{"formula": "beta′-Mg9Si5(11-23) surface", "case": "Si termination above Mg2Si3, Si and Mg", "xc": "DFT (r2SCAN)", "γ_surf [J m⁻²]": 0.9}
{"formula": "CaCuSb", "sg": "P63/mmc", "case": "Li on Ca's site", "xc": "hybrid DFT (HSE06)", "(0/−) defect level above the top of the valence band [eV]": 0.00, "(0/−) defect level below the bottom of the conduction band [eV]": 0.29}
{"formula": "NdPS", "sg": "Pnma", "case": "S vacancy, site 4c at 0.48 0.25 0.69", "xc": "r²SCAN with HSE06 band edges", "remark": "4f levels left out", "(2+/+) defect level above the top of the valence band [eV]": 0.70, "(2+/+) defect level below the bottom of the conduction band [eV]": 0.06, "(+/0) defect level above the top of the valence band [eV]": 0.75, "(+/0) defect level below the bottom of the conduction band [eV]": 0.02}
{"formula": "Ba1 F4 Mg1", "sg": "Cmc2_1", "case": "point defect V_F, Wyck. 4a, frac. coords. 0 0.48 0.35", "xc": "r²SCAN with HSE06 band edges", "(+/0) defect level above the top of the valence band [eV]": 7.64, "(+/0) defect level below the bottom of the conduction band [eV]": 1.67, "(0/−) defect level above the top of the valence band [eV]": 7.95, "(0/−) defect level below the bottom of the conduction band [eV]": 1.36}
{"formula": "Au3 Mn2 Pd7", "sg": "Fmmm", "case": "point defect V_Pd^×, Wyckoff position 8f (0.25, 0.25, 0.25), in the Pd-rich limit", "xc": "DFT (r2SCAN)", "E_f [eV]": 1.2}
{"formula": "hexagonal SrAl2O4", "sg": "P6_3", "case": "point defect Cl_O, Wyck. 6c, x/a = 0.21, y/b = 0.42, z/c = 0.82", "xc": "r²SCAN with HSE06 band edges", "(+/−) defect level above the top of the valence band [eV]": 4.81, "(+/−) defect level below the bottom of the conduction band [eV]": 1.02}
{"formula": "CuCo(PO4)2", "sg": "P21/m", "case": "(010) surface, ending in O over O and CuCoP2O4, from the bulk band edges", "xc": "DFT (r2SCAN)", "electron affinity (EA) [eV]": 8.0}
{"formula": "CuIn3P2Te2", "sg": "P-4m2", "case": "In vacancy, site 1d at 0 0 0.5, in the growth that favours it most", "xc": "r²SCAN+rVV10 with HSE06 band edges", "remark": "further charges may be stable", "formation energy at the VBM for charge state -3 [eV]": 4.10}
{"formula": "O4 Sb2 Zn1", "sg": "P4_2/mbc", "case": "point defect Te_Sb", "xc": "hybrid DFT (HSE06)", "remark": "further charges may be stable", "(+/−) defect level above the top of the valence band [eV]": 2.81, "(+/−) defect level below the bottom of the conduction band [eV]": 0.82, "(−/3−) defect level above the top of the valence band [eV]": 3.15, "(−/3−) defect level below the bottom of the conduction band [eV]": 0.48}
{"formula": "Al2 O1 Y6", "sg": "Fm-3m", "xc": "DFT (r2SCAN)", "computed band gap Eg [eV]": 0.0}
{"formula": "Ca1 Pt2 Si2(100) surface", "sg": "P4/nmm", "case": "Ca1 Pt2 Si2 termination above Ca1 Pt2 Si2", "xc": "DFT (r2SCAN)", "γ_surf [J m⁻²]": 1.1}
{"formula": "Li3Ba2NbN4", "sg": "C2/c", "case": "(10-1) surface, ending in Ba over N, from the bulk band edges", "xc": "DFT (r2SCAN)", "electron affinity (EA) [eV]": -0.8}
{"formula": "HfO2", "case": "B migration by the interstitial mechanism, polar orthorhombic, charge +3", "xc": "RPA+ on HSE06's orbitals", "remark": "this method missed its lab check", "energy barrier to migration along [0 0 1] [eV]": 0.68}
{"formula": "Ge1 In4 S3(101) surface", "sg": "I4/mmm", "case": "InS termination above InGe and, on the other side, InS termination above InS and InGe", "xc": "DFT (r2SCAN)", "surface energy γ̄ (mean of top and bottom surfaces) [J m⁻²]": 0.45, "directionally averaged mean tensile surface stress f [N/m]": 0.6}
{"formula": "Cu3N", "sg": "Pm-3m", "case": "N vacancy", "xc": "r²SCAN with HSE06 band edges", "(+/0) defect level above the top of the valence band [eV]": 0.85, "(+/0) defect level below the bottom of the conduction band [eV]": 0.02}
{"formula": "Zn4P6N12S", "sg": "I-43m", "case": "(110) surface, ending in half a plane of P over 2 N", "xc": "DFT (r2SCAN)", "filled surface-state level above Ev [eV]": 1.22, "energy of the lowest unoccupied surface state below the CBM [eV]": 2.05, "direction-averaged surface stress (tensile positive) [N/m]": 4.3}
{"formula": "Fr3 Lu1 O8 P2", "sg": "P-3m1", "case": "point defect F_O, 2d (1/3, 2/3, z) with z = 0.87", "xc": "hybrid DFT (HSE06)", "(+/−) defect level above the top of the valence band [eV]": 4.21, "(+/−) defect level below the bottom of the conduction band [eV]": 1.87}
{"formula": "La4IrPtAu2", "sg": "P2/m", "case": "(10-1) surface, ending in La2IrAu over La", "xc": "DFT (r2SCAN)", "vacuum work function [eV]": 3.0}
{"formula": "Pt0.952Ti0.048Se2", "sg": "P-3m1", "case": "random substitutional alloy", "xc": "r²SCAN+rVV10", "ΔH_mix [meV atom⁻¹]": 10.7, "solid-solution interaction parameter W [eV per shared site]": 0.706, "spin magnetisation per atom [Bohr magnetons per atom]": 0.00, "D_calc [g/cm3]": 8.91, "volume in excess of the Vegard's law prediction [%]": 1.3}
{"formula": "Al2 Ba2 Ca1 P4", "sg": "C2/m", "case": "point defect La_Ca", "xc": "r²SCAN+rVV10 with HSE06 band edges", "(+/0) defect level above the top of the valence band [eV]": 1.00, "(+/0) defect level below the bottom of the conduction band [eV]": 0.02}
{"formula": "BaSm2PtO5", "sg": "P4/mbm", "case": "F on O's site, site 2b at 0 0 0.5", "xc": "r²SCAN with HSE06 band edges", "remark": "4f levels left out", "(+/0) defect level above the top of the valence band [eV]": 2.95, "(+/0) defect level below the bottom of the conduction band [eV]": 0.95}
{"formula": "InDyO3", "sg": "Ia-3", "case": "random substitutional alloy", "xc": "hybrid DFT (HSE06)", "remark": "4f levels left out", "computed band gap Eg [eV]": 3.8}
{"formula": "Cu3AsSe3S", "sg": "Cm", "case": "(110) surface, ending in half a plane of Cu over Se and Cu", "xc": "DFT (r2SCAN)", "surface energy γ̄ (mean of top and bottom surfaces) [J m⁻²]": 0.38, "directionally averaged mean tensile surface stress f [N/m]": -0.1}
{"formula": "BiAsO4", "sg": "P21/c", "case": "Si on As's site", "xc": "r²SCAN with HSE06 band edges", "remark": "further charges may be stable", "(0/−) defect level above the top of the valence band [eV]": 1.01, "(0/−) defect level below the bottom of the conduction band [eV]": 3.81}
{"formula": "S4 V3", "sg": "C2/m", "case": "paired S-on-V and V-on-S antisites, charge: 0", "xc": "DFT (r2SCAN)", "remark": "ends as another defect, in which an exchanged atom lies far from the site that it was given", "formation energy of a close antisite pair [eV]": 6.86}
{"formula": "Mg3V2O8", "sg": "R-3m", "xc": "r²SCAN with HSE06 band edges", "remark": "only lower bounds", "p-type doping limit above the VBM [eV]": 2.46, "n-type doping limit (E_CBM − EF) [eV]": 0.54}
{"formula": "YPtSb", "sg": "F-43m", "case": "(100) surface, ending in half a plane of Pt over YSb, from the bulk band edges", "xc": "DFT (r2SCAN)", "ionization energy [eV]": 3.9}
{"formula": "rhombohedral LiNbO3", "sg": "R3c", "case": "point defect C_O", "xc": "r²SCAN with HSE06 band edges", "remark": "further charges may be stable", "(4+/2−) defect level above the top of the valence band [eV]": 3.39, "(4+/2−) defect level below the bottom of the conduction band [eV]": 1.64}
{"formula": "FeSeS", "sg": "Pmn21", "case": "(010) surface, ending in Se over Fe", "xc": "DFT (r2SCAN)", "vertical relaxation of surface selenium (negative towards the centre of the slab) [Å]": 0.06}
{"formula": "beta-AlF3", "case": "point defect Al_i", "xc": "r²SCAN with HSE06 band edges", "(3+/+) defect level above the top of the valence band [eV]": 4.49, "(3+/+) defect level below the bottom of the conduction band [eV]": 5.77, "(+/0) defect level above the top of the valence band [eV]": 8.49, "(+/0) defect level below the bottom of the conduction band [eV]": 1.77}
{"formula": "zircon-type ScVO4", "case": "point defect Cr_Sc", "xc": "r²SCAN with HSE06 band edges", "number of unpaired spins in charge state +3": 0.00, "number of unpaired spins in charge state +2": 1, "number of unpaired spins in charge state +1": 2, "number of unpaired spins in charge state 0": 3, "number of unpaired spins in charge state -1": 4}
{"formula": "BeAs2", "sg": "C2/c", "case": "O on As's site, site 8f at 0.17 0.06 0.93, in the growth that favours it most", "xc": "r²SCAN with HSE06 band edges", "formation energy at the VBM for charge state -1 [eV]": 4.32, "formation energy at the VBM for charge state -2 [eV]": 5.36, "formation energy at the VBM for charge state -3 [eV]": 6.95}